First-principles data

- low-density a-InGaZnO₄ (ρ = 5.24 g/cm³), O atom (bonded to 2 In and 1 Ga; to 3 In and 1 Ga without the defect; 3.40 Å from the defect) at an O vacancy (charge +2; the missing O was bonded to 1 In, 2 Ga and 1 Zn; nearest metals Ga at 1.9 Å, Ga at 2.0 Å, Zn at 2.1 Å, In at 2.5 Å and Zn at 3.7 Å): LAK on r²SCAN geometries (remark: such values missed their lab check; a learned potential made the glass; includes a lasting rearrangement of the glass) ¹⁷O NMR quadrupolar coupling parameter C_Q 4.50 MHz